Pb₃CdSe₄ (C2/m, no. 12), biaxial ε_∥ = -1.5%, (100) plane by PBE0@PBE => calculated band gap 1.6 eV
Zn4Ta2O9 (P-3c1), -1.5% biaxial strain in the (0001) plane, other dimensions held by LDA => calculated band gap 3.0 eV
MgAg₆Cl₈ (Fm3̄m, no. 225), biaxial ε_∥ = +0.8%, (110) plane by PBEsol+D3 => calculated band gap 1.2 eV
AgO4I (I-42m), +2% biaxial strain in the (001) plane by GW (G0W0 from LDA) => calculated band gap 1.9 eV; vs lab value: unstrained AgO4I (I41/a): optical gap 1.69 eV (powder, direct, UV-vis diffuse reflectance)
MgGe₃O₄ (Amm2, no. 38) by rev-vdW-DF2 => calculated band gap 1.2 eV
TlAsF₆ (thallium hexafluoroarsenate) (R3̄, no. 148) by HSE06@PBE => calculated band gap 6.2 eV
Ga₂AlSbAs₂ (Cm, no. 8), +2% biaxial (001) strain at constant perpendicular cell length by HSE06@PBE => calculated band gap 1.0 eV
SrPbO₂ (Pma2, no. 28) by revPBE+D3(BJ) => calculated band gap 1.1 eV